Computed values

With PBE0-D3(BJ)//ωB97X-D3(BJ), we obtain for gaseous AsI (name: arsenic monoiodide) (remark: not checked against measurements; probably a little low, as the bonds to iodine come out too short) a vertical electron affinity of 1.34 eV and a negative-ion vertical detachment energy of 1.49 eV.
Calculations on gaseous Pd(allyl) (name: (allyl)palladium) with CCSD(T)//ωB97X-D3(BJ) (remark: not checked against measurements; spin-contaminated; lacks the spin-orbit correction) yield a vertical electron affinity of 0.41 eV.
Calculations on gaseous MoH(CO) (name: carbonylhydridomolybdenum) with B2GP-PLYP-D3(BJ)//ωB97X-D3(BJ) (remark: not checked against measurements; spin-contaminated) yield a vertical electron affinity of 0.59 eV.
Calculations on gaseous Mo(CO)2(NO) (name: dicarbonyl(nitrosyl)molybdenum) with r2SCAN-D4//ωB97X-D3(BJ) (remark: not checked against measurements; lacks the spin-orbit correction) yield a vertical electron affinity of 1.41 eV.
With CCSD(T)//ωB97X-D3(BJ), we obtain for gaseous TiFCl (name: chlorofluorotitanium) (remark: not checked against measurements; spin-contaminated) a vertical electron affinity of 1.16 eV.
Calculations on gaseous TiCl3I (name: trichloroiodotitanium) with r2SCAN-D4//ωB97X-D3(BJ) (remark: not checked against measurements; probably a little low, as the bonds to iodine come out too short) yield a vertical electron affinity of 2.04 eV and a negative-ion vertical detachment energy of 2.79 eV.
Calculations on gaseous OsOF (name: fluorooxoosmium) with ωB97M-V//ωB97X-D3(BJ) (remark: not checked against measurements) yield a vertical electron affinity of 2.56 eV, an adiabatic EA of 2.61 eV and a negative-ion vertical detachment energy of 2.66 eV.
Calculations on gaseous Ni(EtCp)(OH) (name: (ethylcyclopentadienyl)(hydroxo)nickel) with B2GP-PLYP-D3(BJ)//ωB97X-D3(BJ) (remark: not checked against measurements; the double hybrid and the other functionals disagree) yield a vertical electron affinity of 1.30 eV, an adiabatic EA of 1.68 eV and a negative-ion vertical detachment energy of 2.28 eV.
With B2GP-PLYP-D3(BJ)//ωB97X-D3(BJ), we obtain for gaseous IrCl(OH) (name: chloro(hydroxo)iridium) (remark: not checked against measurements) a vertical electron affinity of 2.34 eV, an adiabatic EA of 2.53 eV and a negative-ion vertical detachment energy of 2.68 eV.
Calculations on gaseous B(CF3) (name: (trifluoromethyl)boron) with PBE0-D3(BJ)//ωB97X-D3(BJ) (remark: not checked against measurements) yield a vertical electron affinity of 1.01 eV, an adiabatic EA of 1.21 eV and a negative-ion vertical detachment energy of 1.42 eV.
Calculations on gaseous PtF (name: platinum monofluoride) with PBE0-D3(BJ)//ωB97X-D3(BJ) (remark: not checked against measurements) yield a vertical electron affinity of 2.23 eV and an adiabatic EA of 2.22 eV.
With B2GP-PLYP-D3(BJ)//ωB97X-D3(BJ), we obtain for gaseous Ir(OMe) (name: methoxoiridium) (remark: not checked against measurements; spin-contaminated) a vertical electron affinity of 1.17 eV.
Calculations on gaseous TiI3 (name: titanium triiodide) with ωB97M-V//ωB97X-D3(BJ) (remark: not checked against measurements; probably a little low, as the bonds to iodine come out too short) yield a vertical electron affinity of 2.34 eV.
With PBE0-D3(BJ)//ωB97X-D3(BJ), we obtain for gaseous GeCl2I2 (name: dichlorodiiodogermane) (remark: not checked against measurements; probably a little low, as the bonds to iodine come out too short) a vertical electron affinity of 1.47 eV and a negative-ion vertical detachment energy of 3.32 eV.
With ωB97M-V//ωB97X-D3(BJ), we obtain for gaseous TaCl3I (name: trichloroiodotantalum) (remark: not checked against measurements; probably a little low, as the bonds to iodine come out too short) a vertical electron affinity of 1.82 eV and a negative-ion vertical detachment energy of 2.42 eV.
Calculations on gaseous VBr4 (name: vanadium tetrabromide) with B2GP-PLYP-D3(BJ)//ωB97X-D3(BJ) (remark: not checked against measurements) yield a vertical electron affinity of 3.14 eV, an adiabatic EA of 3.57 eV and a negative-ion vertical detachment energy of 3.82 eV.
With ωB97M-V//ωB97X-D3(BJ), we obtain for gaseous IrI3 (name: iridium triiodide) (remark: not checked against measurements; a ground state's spin is unsure; probably a little low, as the bonds to iodine come out too short) a vertical electron affinity of 2.89 eV and a negative-ion vertical detachment energy of 3.61 eV.
Calculations on gaseous InFI (name: fluoroiodoindium) with PBE0-D3(BJ)//ωB97X-D3(BJ) (remark: not checked against measurements; probably a little low, as the bonds to iodine come out too short) yield a vertical electron affinity of 2.57 eV and a negative-ion vertical detachment energy of 3.36 eV.
Calculations on gaseous CuF(NH2) (name: amidofluorocopper) with B2GP-PLYP-D3(BJ)//ωB97X-D3(BJ) (remark: not checked against measurements; the double hybrid and the other functionals disagree) yield a vertical electron affinity of 3.11 eV and an adiabatic EA of 3.24 eV.
With CCSD(T)//ωB97X-D3(BJ), we obtain for gaseous CoI (name: cobalt monoiodide) (remark: not checked against measurements; probably a little low, as the bonds to iodine come out too short) a vertical electron affinity of 1.45 eV.
With B2GP-PLYP-D3(BJ)//ωB97X-D3(BJ), we obtain for gaseous MgO (name: magnesium monoxide) (remark: not checked against measurements; not a one-electron transition, so may not be a spectrum's first strong band) a vertical electron affinity of 1.34 eV.
Calculations on gaseous WO2I (name: iododioxotungsten) with B2GP-PLYP-D3(BJ)//ωB97X-D3(BJ) (remark: not checked against measurements; probably a little low, as the bonds to iodine come out too short) yield a vertical electron affinity of 2.27 eV and a negative-ion vertical detachment energy of 2.46 eV.
Calculations on gaseous FeCl(CO)3 (name: tricarbonylchloroiron) with ωB97M-V//ωB97X-D3(BJ) (remark: not checked against measurements; a ground state's spin is unsure; spin-contaminated) yield a vertical electron affinity of 1.25 eV.
Calculations on gaseous SiFBr (name: bromofluorosilylene) with ωB97M-V//ωB97X-D3(BJ) (remark: not checked against measurements) yield a vertical electron affinity of 0.58 eV, an adiabatic EA of 0.83 eV and a negative-ion vertical detachment energy of 1.04 eV.